Computed values

formula, space group, case, theory, remark, result
Co₂NiSi₆ (100), Immm, 7.6 Å film, PBE, -, vacuum work function 4.99 eV
Ti₂Pt₂GeSi, R3m, "neutral titanium vacancy (site 1 of 2), 24-atom cell", PBEsol, -, mean radial shift ⟨Δr⟩ of the defect's first neighbours (negative if inward) 0.011 angstrom; largest atomic shift in the host crystal 0.045 angstrom
AuAgAl (11-20), R3m, 5.9 Å film, RPBE, -, vacuum work function 4.13 eV
GeSi5N8, Pm, "neutral N vacancy (site 1 of 8), 28-atom cell, from the pure elements", PBEsol, doubtful, formation enthalpy 5.38 eV
pyrite-type ZnSe₂, Pa-3, "chlorine-for-selenium substitution, 1 in 16", PBEsol, doubtful, net magnetic moment of the simulation cell (spin only) 0.407 Bohr magnetons; largest on-site spin moment 0.130 Bohr magnetons
AlGaAs₂, Cm, -, GFN1-xTB (tight binding), -, isotropic shear modulus μ (Hill approximation) 29.58 GPa; E_Hill 76.46 GPa; mixing energy relative to GaAs and AlAs in the P63mc structure -29.2 meV/atom
W₃S₄Se₂, Cm, "free-standing 2D crystal, 2 layers", PBE+D3(BJ), doubtful, conduction band minimum below the vacuum level 4.54 eV
MgZnSe2, P4/mmm, "(110) surface, 13.6 Å film", PBE, -, E_surf 0.23 J m⁻²